1. non-crystalline Zn2SiO4, reaction Zn-O + H2 → Zn-H + H-O of one molecule with one Zn-O bond, after reaction at a representative 1.87 Å Zn–O bond, attacked Zn with 4 O neighbours, leaving O with 1 Si and 2 Zn at 111°, 127° to the bond: r2SCAN+rVV10 (remark: a learned potential made the glass; reducing the cations instead may be far more favourable) r(Zn_attacked–O_leaving) 2.62 Å, Zn–H distance (attacked atom to the molecule's attacking atom) 1.54 Å, distance between the attacking H of the molecule and the transferred H 1.39 Å, d(O_leaving–H_transferred) 1.00 Å